DFT results

interstitial H in the Si4O5N2/Si(001) interface region, Δz = 0.9 Å into Si from interface 2, 1 N bonded in the +1 state, 1 Si in the -1 state by HSE06 (remark: one site in one model; its depth differs with its charge) → net spin moment (charge state -1) 0.00 μB, length of the H atom's shortest bond, to Si (charge state -1) 1.734 Å, intrinsic atomic orbital (IAO) charge of the H atom (charge state -1) -0.25 e
surface reaction SiHN(CH3)2(a) → N(CH3)2(a) + SiH(a) on Si-terminated MnP-structured RhSi(011) (axes b < a < c) by RPBE//rev-vdW-DF2 (remark: not checked against measurements) → reaction energy (each species adsorbed separately) 0.22 eV
aqueous cleavage of the Si-O bond of Si(C2H5)(OH)2-OSiH3 (a cluster model of a low-k film or a silane's monolayer) by H3PO4, 3 extra explicit H2O, [etchant] = 1 M, associative alternative to the lowest pathway found by ωB97M-V/C-PCM//B3LYP-D4 (remark: this method missed its lab check) → Gibbs energy barrier at 25 °C (largest rise from the reactants or any minimum reached first) 90.0 kJ/mol
hydroxyl-terminated α-Al2O3(0001), 15.3 bridging OH per nm², reaction O-H* + O-ZrCl3* → (O)2ZrCl2* + HCl (later ligand exchange; following O-H* + ZrCl4 → O-ZrCl3* + HCl; the grafted Zr is bonded to one O and two OH of the surface), surface supercell of 1.37 nm² by transition-state theory on rev-vdW-DF2//r²SCAN+rVV10 (remark: r2SCAN+rVV10 missed its lab check on barriers; other bonds change too; the products lie above the transition state) → log10 of the rate constant of crossing the barrier in s⁻¹ (100 °C) -5.8, log10 of the rate constant of crossing the barrier in s⁻¹ (200 °C) -1.8, log10 of the rate constant of crossing the barrier in s⁻¹ (300 °C) 0.9, log10 of the rate constant of crossing the barrier in s⁻¹ (400 °C) 2.7
reaction Al(N(CH3)2)(iPr-amd)* → Al(N(CH3)2)* + iPr-amd* on Al/Ni-terminated NiAl(110), iPr-amd: N,N'-diisopropylacetamidinate by harmonic transition-state theory on RPBE//rev-vdW-DF2 (remark: the saddle has no imaginary mode on a rigid slab; DFT didn't follow the whole path) → log10 of the forward rate constant in s⁻¹ (200 °C) -3.8, log10 of the forward rate constant in s⁻¹ (300 °C) -0.7, log10 of the forward rate constant in s⁻¹ (400 °C) 1.4, log10 of the backward rate constant in s⁻¹ (300 °C, per site at unit coverages) 6.3
α-quartz SiO2, F–Zr defect pair (F_i–Zr_Si), charge -1, atom: F with 1 Zr at 2.01 Å and 3 O at 2.49 to 2.56 Å, part of the defect by HSE06 ΔSCF on r²SCAN geometries (remark: such values missed their lab check, which had only other elements) → core-level F 1s binding-energy shift (relative to F on O's site at charge +1) -7.78 eV
amorphous InGaZnO4 of low density (5.53 g/cm³), O atom (bonded to 3 Ga; 2.76 Å from the defect) at an O vacancy holding one H (charge -1; as H on metal; the missing O was bonded to 1 In and 2 Ga; nearest metals Ga at 1.6 Å, In at 2.3 Å, Ga at 2.6 Å, Zn at 3.5 Å and Ga at 3.5 Å) by r2SCAN (remark: such values missed their lab check; a learned potential made the glass; metals trap two of the electrons, and in HSE06 such forms are almost never as stable as charge +1; includes a lasting rearrangement of the glass) → quadrupole coupling C_Q of ¹⁷O 5.42 MHz, field-gradient asymmetry η 0.09
*SiH2OCH(CH3)2 → *SiHOCH(CH3)2 + *H on C54-TiSi2(111) (Si-terminated) by optB88-vdW//rev-vdW-DF2 (remark: not checked against measurements) → reaction energy (each species adsorbed separately) -0.01 eV
uncovered (110) face of molybdenum, surface Mo atom (bonded to 10 Mo, and to In of the adsorbate; level with the adsorbate-free surface's top heavy atom; one of 4 alike) beside reacted InMe3 (split into CH3In (on Mo) and 2 × CH3 (on Mo)), surface concentration Γ = 0.89 nm⁻² by RPBE ΔSCF on r²SCAN+rVV10 geometries (remark: its lab check passed, but had no case like this; other products may be lower) → core-level Mo 3d5/2 binding energy (from the Fermi level, calibrated to one measured line) 227.56 eV, core-level Mo 3d5/2 binding-energy shift (relative to the substrate's own line) -0.34 eV
gaseous SnBr3I, name: tribromoiodotin by r²SCAN-D4//ωB97X-D3(BJ) (remark: not checked against measurements) → vertical ionization energy 9.68 eV, adiabatic ionization energy 9.59 eV, adiabatic electron affinity 2.82 eV
the reaction N2O* → N2* + O* on Ru(0001) by r²SCAN+rVV10//rev-vdW-DF2 (remark: not checked against measurements) → reaction energy (each species adsorbed separately) -2.99 eV
WClBr2⁻ formation by gas-phase elimination of atomic Cl from WCl2Br2⁻ by ωB97M-V//ωB97X-D3(BJ) (remark: not checked against measurements) → dissociation energy at 0 K 4.18 eV
monoclinic HfO2 in P21/c, W interstitial defect, charge -3, spin 1/2, about C1 symmetry, nucleus: Hf with 7 O at 2.05 to 2.24 Å, 4.4 Å from the atom with the most spin by PBEsol on HSE06 geometries (remark: this charge is never the stable one) → net spin on the atom (in its Voronoi cell) 0.010 electrons
Rh in Fm-3m, randomly placed interstitial O atoms, 5.8 per 100 lattice sites by PBEsol → typical distance from O to the nearest O 3.92 Å, typical distance from O to the nearest Rh 1.91 Å, typical distance from Rh to the nearest Rh 2.56 Å
gaseous Fe(OH)(Me-amd)⁺, sextet, cation of: (N,N'-dimethylacetamidinato)(hydroxo)iron by ωB97X-D3(BJ) → Hirshfeld charge on the Fe atom 0.67 e, Hirshfeld charge on the hydroxo ligand -0.16 e, Hirshfeld charge on the N,N'-dimethylacetamidinato ligand 0.49 e, Hirshfeld spin population on the Fe atom 3.89, Hirshfeld spin population on the hydroxo ligand 0.29, Hirshfeld spin population on the N,N'-dimethylacetamidinato ligand 0.82
In-Ga-Zn oxide (amorphous, 2:1:1 metal atomic ratio), O atom (bonded to 1 In and 1 Ga; to 1 In and 2 Ga without the defect; 1.69 Å from the defect) at an O vacancy holding two H (charge +2; as one H on metal and a hydroxyl; the missing O was bonded to 2 Ga and 1 Zn; nearest metals Ga at 1.8 Å, Ga at 1.9 Å, Zn at 2.1 Å, Ga at 2.5 Å and Ga at 3.7 Å) by LAK on r²SCAN geometries (remark: such values missed their lab check; a learned potential made the glass) → quadrupole coupling C_Q of ¹⁷O -4.44 MHz